First-principles data

According to hybrid DFT (HSE06), the (100) facet of tetragonal Ti2NbZn (space group I4/mmm) (7.9 Å slab) has a work function Φ of 4.11 eV.
According to DFT-PBEsol, the point defect Fe_{Al}^{0} in tetragonal FeAlSi (space group I4mm) (27-site supercell) has an average DOS within approximately ±0.4 eV of the Fermi level of 0.358 states/eV per atom, an electron spin polarization in an energy window around EF of -9.54 %, a M_tot per cell of 8.868 μ_B and a largest local magnetic moment (spin contribution) of 1.755 μ_B.